| Crystal | Case | Functional | Remark | Result |
|---|---|---|---|---|
| SiMeCl3 adsorbed on bare RuAl(110) | associative (non-dissociative) adsorption at 1.00 nm⁻² | r²SCAN+rVV10 | at best metastable, as a reacted form is lower in r2SCAN+rVV10 | closest bonding distance of adsorbate Cl to surface Ru 2.61 Å; largest change in Si-Cl bond length on adsorption 0.027 Å; largest change in Si-C bond length on adsorption -0.006 Å; largest change in C-H bond length on adsorption 0.004 Å |
| GeCl4 on the 0.25 ML hcp-O (2×2) precovered Ru(0001) surface | associative (non-dissociative) adsorption at 0.99 nm⁻² | rev-vdW-DF2 | at best metastable, as a reacted form is lower in r2SCAN+rVV10 | closest bonding distance of adsorbate Cl to surface Ru 2.48 Å |
| MoOCl4 adsorbate on a clean RuO2(110) substrate | associative (non-dissociative) adsorption at 0.85 nm⁻² | r²SCAN+rVV10 | the slab's magnetism is unchecked; the slab's magnetism is probably much exaggerated; at best metastable, as a reacted form is lower in r2SCAN+rVV10 | closest bonding distance of adsorbate Cl to surface Ru 2.40 Å; closest bonding distance of adsorbate O to surface Ru 2.03 Å; largest change in Mo-Cl bond length on adsorption 0.273 Å; largest change in Mo-O bond length on adsorption 0.061 Å |